* Nb2MoO6 (space group P42nm, #102): r²SCAN mass per unit volume 5.94 g/cm3, E_hull (compound itself excluded from the hull) 45 meV per atom, cohesive energy per atom 6.50 eV per atom
* ZnGa2S4 (space group P-3m1, #164): r²SCAN bulk modulus 57 GPa
* V5FeNi2 (space group P-4m2, #115): r²SCAN largest local moment 2.35 Bohr magnetons, μ_0M_s 0.00 T, spin polarization ratio at the Fermi energy (absolute value) 0.00 %, energy advantage of parallel spin alignment over the best alternative arrangement -31 meV per magnetic atom
* Sr2Th4H13 (space group Pmmm): derived from the RPA on the volume (on r²SCAN's orbitals) density (RPA) 7.47 g/cm3
* Ta2SiO7 (space group C2/c): r²SCAN+rVV10 volume 11.9 Å³ per atom
* MgCu2Ag (space group P3, #143): r²SCAN E_form -0.09 eV per atom
* SrMgIn2O5 (space group P21/m, #11): r²SCAN volume 12.9 Å³ per atom
* Al4O5 (space group P-1, #2): r²SCAN E_form -2.99 eV per atom